Crystal & Space group & Functional & Result \\
\hline
ZrPd$_5$Ga$_2$ & No. 139 & r2SCAN & states at the Fermi level per eV per atom of its element (Zr 4d) 0.44; states at the Fermi level per eV per atom of its element (Pd 4d) 0.18; states at the Fermi level per eV per atom of its element (Ga 4s) 0.039; states at the Fermi level per eV per atom of its element (Ga 4p) 0.36 \\
Hf$_3$Ti$_3$NiSb$_2$ & No. 189 & r2SCAN & states at the Fermi level per eV per atom of its element (Hf 5d) 0.49; states at the Fermi level per eV per atom of its element (Ti 3d) 0.66; states at the Fermi level per eV per atom of its element (Ni 3d) 0.26; states at the Fermi level per eV per atom of its element (Sb 5s) 0.003; states at the Fermi level per eV per atom of its element (Sb 5p) 0.048 \\
V2Cr2Al & R-3m & r2SCAN & states at the Fermi level per eV per atom of its element (V 3d) 1.13; states at the Fermi level per eV per atom of its element (Cr 3d) 0.97; states at the Fermi level per eV per atom of its element (Al 3p) 0.36 \\
CaPtIn2 & Cmcm & r2SCAN & states at the Fermi level per eV per atom of its element (Ca 3d) 0.29; states at the Fermi level per eV per atom of its element (Pt 5d) 0.18; states at the Fermi level per eV per atom of its element (In 5s) 0.053; states at the Fermi level per eV per atom of its element (In 5p) 0.43 \\
Ba$_8$Ni$_3$Si$_{43}$ & No. 155 & r2SCAN & states at the Fermi level per eV per atom of its element (Ba 5d) 0.32; states at the Fermi level per eV per atom of its element (Ni 3d) 0.14; states at the Fermi level per eV per atom of its element (Si 3p) 0.15 \\
Gd$_2$VZnAs$_2$O$_2$ & No. 115 & r2SCAN & states at the Fermi level per eV per atom of its element (Gd 5d) 0.14; states at the Fermi level per eV per atom of its element (Gd 4f) 0.024; states at the Fermi level per eV per atom of its element (V 3d) 1.29; states at the Fermi level per eV per atom of its element (Zn 3d) 0.012; states at the Fermi level per eV per atom of its element (As 4s) 0.004; states at the Fermi level per eV per atom of its element (As 4p) 0.25 \\
Ir$_6$ZnGa$_5$ & No. 65 & r2SCAN & states at the Fermi level per eV per atom of its element (Ir 5d) 0.18; states at the Fermi level per eV per atom of its element (Zn 3d) 0.007; states at the Fermi level per eV per atom of its element (Ga 4s) 0.032; states at the Fermi level per eV per atom of its element (Ga 4p) 0.051 \\
Na$_3$Mn$_2$Te$_4$ & No. 15 & r2SCAN+rVV10 & states at the Fermi level per eV per atom of its element (Mn 3d) 0.086; states at the Fermi level per eV per atom of its element (Te 5s) 0.003; states at the Fermi level per eV per atom of its element (Te 5p) 0.18 \\
CrFe$_4$Co$_{10}$Ge$_5$ & No. 166 & r2SCAN & states at the Fermi level per eV per atom of its element (Cr 3d) 0.96; states at the Fermi level per eV per atom of its element (Fe 3d) 0.055; states at the Fermi level per eV per atom of its element (Co 3d) 0.14; states at the Fermi level per eV per atom of its element (Ge 4s) 0.028; states at the Fermi level per eV per atom of its element (Ge 4p) 0.18 \\
HfTiMoAu & No. 99 & r2SCAN & states at the Fermi level per eV per atom of its element (Hf 5d) 0.64; states at the Fermi level per eV per atom of its element (Ti 3d) 0.92; states at the Fermi level per eV per atom of its element (Mo 4d) 0.66; states at the Fermi level per eV per atom of its element (Au 5d) 0.13 \\
La$_4$Ag$_3$Au & No. 6 & r2SCAN & states at the Fermi level per eV per atom of its element (La 5d) 0.91; states at the Fermi level per eV per atom of its element (La 4f) 0.10; states at the Fermi level per eV per atom of its element (Ag 4d) 0.035; states at the Fermi level per eV per atom of its element (Au 5d) 0.052 \\
Y$_3$Fe$_7$Co$_2$ & No. 166 & r2SCAN & states at the Fermi level per eV per atom of its element (Y 4d) 0.38; states at the Fermi level per eV per atom of its element (Fe 3d) 0.49; states at the Fermi level per eV per atom of its element (Co 3d) 0.34 \\
VMnAl & No. 107 & r2SCAN & states at the Fermi level per eV per atom of its element (V 3d) 0.43; states at the Fermi level per eV per atom of its element (Mn 3d) 0.25; states at the Fermi level per eV per atom of its element (Al 3p) 0.11 \\
Y4Pt2In5 & P2/m & r2SCAN & states at the Fermi level per eV per atom of its element (Y 4d) 0.77; states at the Fermi level per eV per atom of its element (Pt 5d) 0.13; states at the Fermi level per eV per atom of its element (In 5s) 0.038; states at the Fermi level per eV per atom of its element (In 5p) 0.40 \\
Sr$_3$Pt$_8$Au & No. 160 & r2SCAN & states at the Fermi level per eV per atom of its element (Sr 4d) 0.32; states at the Fermi level per eV per atom of its element (Pt 5d) 0.62; states at the Fermi level per eV per atom of its element (Au 5d) 0.066 \\
Ba$_2$Ag$_5$Ga$_4$ & No. 12 & r2SCAN & states at the Fermi level per eV per atom of its element (Ba 5d) 0.70; states at the Fermi level per eV per atom of its element (Ag 4d) 0.053; states at the Fermi level per eV per atom of its element (Ga 4s) 0.059; states at the Fermi level per eV per atom of its element (Ga 4p) 0.48 \\
TaV$_2$B$_6$ & No. 191 & r2SCAN & states at the Fermi level per eV per atom of its element (Ta 5d) 0.37; states at the Fermi level per eV per atom of its element (V 3d) 1.40; states at the Fermi level per eV per atom of its element (B 2p) 0.089 \\
La2Pd3Cu & Pmm2 & r2SCAN & states at the Fermi level per eV per atom of its element (La 5d) 0.56; states at the Fermi level per eV per atom of its element (La 4f) 0.050; states at the Fermi level per eV per atom of its element (Pd 4d) 0.17; states at the Fermi level per eV per atom of its element (Cu 3d) 0.11 \\
Rh$_6$Sn$_4$B & No. 194 & r2SCAN & states at the Fermi level per eV per atom of its element (Rh 4d) 0.22; states at the Fermi level per eV per atom of its element (Sn 5s) 0.023; states at the Fermi level per eV per atom of its element (Sn 5p) 0.18; states at the Fermi level per eV per atom of its element (B 2p) 0.11 \\
Ni$_2$PdAl$_2$ & No. 127 & r2SCAN & states at the Fermi level per eV per atom of its element (Ni 3d) 0.43; states at the Fermi level per eV per atom of its element (Pd 4d) 0.22; states at the Fermi level per eV per atom of its element (Al 3p) 0.31 \\
La$_3$Co$_2$Ga$_3$ & No. 12 & r2SCAN & states at the Fermi level per eV per atom of its element (La 5d) 0.41; states at the Fermi level per eV per atom of its element (La 4f) 0.071; states at the Fermi level per eV per atom of its element (Co 3d) 0.58; states at the Fermi level per eV per atom of its element (Ga 4s) 0.024; states at the Fermi level per eV per atom of its element (Ga 4p) 0.36 \\
YScHf$_2$P$_4$ & No. 10 & r2SCAN & states at the Fermi level per eV per atom of its element (Y 4d) 0.35; states at the Fermi level per eV per atom of its element (Sc 3d) 0.49; states at the Fermi level per eV per atom of its element (Hf 5d) 0.69; states at the Fermi level per eV per atom of its element (P 3p) 0.11 \\
Ca$_2$ScIrO$_6$ & No. 14 & r2SCAN & states at the Fermi level per eV per atom of its element (Ca 3d) 0.038; states at the Fermi level per eV per atom of its element (Sc 3d) 0.087; states at the Fermi level per eV per atom of its element (Ir 5d) 1.76; states at the Fermi level per eV per atom of its element (O 2p) 0.20 \\
V$_{12}$Rh$_3$Si & No. 47 & r2SCAN & states at the Fermi level per eV per atom of its element (V 3d) 0.78; states at the Fermi level per eV per atom of its element (Rh 4d) 0.26; states at the Fermi level per eV per atom of its element (Si 3p) 0.11 \\